Calculated properties

- monoclinic TaAu4 in C2/m, cadmium substituting for gold (site 2 of 2), substitution level 1/24: r2SCAN meta-GGA density of states within about 0.4 eV of the Fermi level 0.595 states/eV per atom
- hexagonal KAuTe in P63/mmc, lead substituting for gold, 12.5% Pb doping: HSE06 hybrid DFT calculated gap between filled and empty levels 0.000 eV
- L1₂-ordered Pt3Ag, yttrium substituting for silver, 12.5% Y doping: MN15-L density of states within about 0.4 eV of the Fermi level 0.804 states/eV per atom
- Ga8Se3S5 in P3m1, neutral S vacancy (site 2 of 5), 48-atom cell: r2SCAN+D3(BJ) calculated widest gap near the Fermi level 0.803 eV, calculated gap between filled and empty levels 0.803 eV
- tetragonal LaCoIrGe2(100) surface in I-4m2, 6.1-Å-thick slab: GGA-PBEsol surface energy 1.7 J/m²
- tetragonal Ti4RhCo in P4/mmm, neutral rhodium-on-cobalt antisite, 24-atom supercell: GGA-PBEsol density of states within about 0.4 eV of the Fermi level 0.763 states/eV per atom, spin polarisation near the Fermi level 0.50 %
- tetragonal MnFe2PdNi2(110) surface in P4mm, 3.7-Å-thick slab: HSE06 hybrid DFT (remark: doubtful) spin polarisation near the Fermi level -9.09 %
- NbAu4, (0001) film, about 12 Å thick ({111} on the underlying cubic axes), with Ag for the outermost Au: r2SCAN meta-GGA work function 4.4 eV